Calculated properties

Compound  Case  Theory  Remark  Result
β-Si3N4(0001) covered with NH2 (6.0 nm⁻²) and NH (6.0 nm⁻²)  band of the antisymmetric Si-N stretch of NH bonded to two Si (one mode per cell) at the reacting site before the step Ru(chd)(CO)3 → Ru(chd)(CO)2* + CO (chd = 1,3-cyclohexadiene), supercell cross-section 1.5 nm²  r2SCAN+rVV10  -  mean length of the stretching bonds 1.709 Å; Cartesian force constant between the bond's two atoms (along the bond) 20.4 eV/Å²
hydroxylated α-cristobalite SiO2(101) (single silanols, 4.9 OH/nm²)  band of the Si-O stretch of O bonded to Hf and Si (mixed with the Hf-O stretch of O bonded to Hf and Si; one mode per cell) at the reacting site before the step O-HfCl3* + O → O-HfOCl2* + Cl (earlier: HfCl4 binds at O-H and loses Cl as HCl), supercell cross-section 1.6 nm²  r2SCAN+rVV10  not checked against measurements  infrared intensity (per cell, field normal to the surface) 360 km/mol